Computed values

Ni substituting for Si at the (131) twin boundary in C54 TiSi2 (2.74 solute atoms per nm², with a the shortest axis and c the longest) was studied in DFT-r2SCAN, where its nearest-neighbor Ni-Si distance (shortest) equals 2.36 angstrom, its nearest-neighbor Ni-Ti distance (shortest) equals 2.54 angstrom, its Ni solute Bader net charge equals -0.60 e and its change in grain boundary normal expansion with respect to the clean boundary equals -0.04 angstrom.
Within DFT-r2SCAN, Ni1 Si1 (Pnma, #62) (MnP-type structure, axes b < a < c, in uniaxial strain normal to (010), lateral lattice held) (remark: past the first instability in r2SCAN) is found to have a smallest nickel–silicon separation at maximum stress between atoms that were neighbours at zero strain of 2.39 angstrom and a d<sub>max</sub>(Ni–Si) at peak stress over pairs that are neighbors at zero strain of 2.72 angstrom.